First-principles data

Q: What does harmonic transition-state theory on rev-vdW-DF2 give for the reaction Al(EtCp)I* → AlI* + (EtCp)* on Al-terminated NiAl(100) (remark: this method missed its lab check on barriers; the barrier may be far too high, as the path may not begin at the reactant's lowest pose)?
A: The log10 of the site-normalized backward rate constant in s⁻¹ at unit coverages, 300 °C is 0.7.